isotropic Eliashberg theory in r2SCAN run on LaCu2Ga5 [Immm] finished: isotropic Eliashberg T_c = 0.4 K
isotropic Eliashberg theory in r2SCAN run on B2 GaNi, spin-orbit: if heavy finished: isotropic Eliashberg T_c = 0.8 K
isotropic Eliashberg theory in r2SCAN run on Zr2GeN [P63/mmc] finished: isotropic Eliashberg T_c = 3.6 K
isotropic Eliashberg theory in PBEsol run on AlZr4Ge [I422] finished: isotropic Eliashberg T_c = 0.2 K
isotropic Eliashberg theory in r2SCAN run on CaErTe2 [R-3m] finished: isotropic Eliashberg T_c = 0.0 K
isotropic Eliashberg theory in r2SCAN run on GaMoNbC [P-3m1] finished: isotropic Eliashberg T_c = 7.0 K
Eliashberg theory (on r2SCAN's linear response, with PBEsol's spin-orbit correction) run on ThOs2Al2B [P4/mmm], spin-orbit: if heavy finished: isotropic Eliashberg T_c = 1.2 K, superconducting transition temperature from anisotropic Eliashberg theory in r2SCAN, including any correction for spin-orbit coupling = 1.5 K, λ_e-ph = 0.53, logarithmic average phonon frequency ω_log in r2SCAN, including any spin-orbit correction = 13.0 meV, r2SCAN electronic specific heat coefficient γ, including any spin-orbit correction = 11.36 mJ/(mol K²), intrinsic London penetration depth from r²SCAN, with any correction for spin-orbit coupling = 76 nm
isotropic Eliashberg theory in PBEsol run on PdNiSi2 [P21/m] finished: isotropic Eliashberg T_c = 0.0 K
isotropic Eliashberg theory in r2SCAN run on Ga5ZnTi4 [P4/m], spin-orbit: if heavy finished: isotropic Eliashberg T_c = 0.0 K
isotropic Eliashberg theory in r2SCAN run on Zr2InN [P63/mmc] finished: isotropic Eliashberg T_c = 0.5 K
isotropic Eliashberg theory in PBEsol run on MgSc3N [Pm-3m] finished: isotropic Eliashberg T_c = 1.2 K
isotropic Eliashberg theory in r2SCAN run on CaRuSi [P4/nmm] finished: isotropic Eliashberg T_c = 0.0 K
Eliashberg theory (on r2SCAN's linear response, with PBEsol's spin-orbit correction) run on Pd2Te [Cmc21], spin-orbit: if heavy finished: isotropic Eliashberg T_c = 2.8 K, superconducting transition temperature from anisotropic Eliashberg theory in r2SCAN, including any correction for spin-orbit coupling = 2.9 K, λ_e-ph = 0.84, logarithmic average phonon frequency ω_log in r2SCAN, including any spin-orbit correction = 6.2 meV, r2SCAN electronic specific heat coefficient γ, including any spin-orbit correction = 6.28 mJ/(mol K²), intrinsic London penetration depth from r²SCAN, with any correction for spin-orbit coupling = 82 nm
isotropic Eliashberg theory in r2SCAN run on niccolite (NiAs) finished: isotropic Eliashberg T_c = 0.7 K
isotropic Eliashberg theory in r2SCAN run on Sc2NaS3 [P-3m1], spin-orbit: if heavy finished: isotropic Eliashberg T_c = 0.2 K
isotropic Eliashberg theory in PBEsol run on ZnAl [R-3m] finished: isotropic Eliashberg T_c = 0.6 K
isotropic Eliashberg theory in PBEsol run on Ti4CN3 [Pm-3m] finished: isotropic Eliashberg T_c = 3.6 K
isotropic Eliashberg theory in r2SCAN run on ZrNbC2 [R-3m] finished: isotropic Eliashberg T_c = 6.6 K
isotropic Eliashberg theory in r2SCAN run on Mo2Sc [Fd-3m] finished: isotropic Eliashberg T_c = 2.7 K
isotropic Eliashberg theory in PBEsol run on Sn4SbTe3 [I4/mmm] finished: isotropic Eliashberg T_c = 1.3 K